Simulation summary

When an In atom (with a share of the trapped electrons; neighbours O at 2.11, 2.14, 2.16 and 2.19 Å; nearest metal In at 2.85 Å; 4.11 Å from the defect) at interstitial H (charge -1; as a hydroxyl; nearest metals Ga at 2.2 Å, In at 2.6 Å, In at 2.6 Å, Zn at 2.9 Å and In at 3.4 Å) in InGaZnO₄ (amorphous, quench rate = 270 K/ps) is calculated with r²SCAN ΔSCF (remark: not checked against measurements; a learned potential made the glass; it may ionize in a larger cell; metals trap two of the electrons, and in HSE06 such forms are almost never as stable as charge +1; without the cell's charged background, about 0.2 eV higher per unit of positive charge), the In 3d core-level shift (CLS) from the mean In binding energy in the pristine film is -0.28 eV.
We ran PBEsol ΔSCF on r²SCAN geometries on Hg on In's site in bixbyite In2O3 (space group Ia-3) (charge +1, on the In site with 6 O at 2.13 to 2.23 Å, atom: In with 6 O at 2.11 to 2.27 Å, 3.4 Å from the defect) (remark: such values missed their lab check, which had only other elements) and found that its In 3d BE shift referenced to the same crystallographic site in the pristine host is 0.41 eV and its ΔEB(In 3d) relative to the perfect-crystal In site average is 0.42 eV.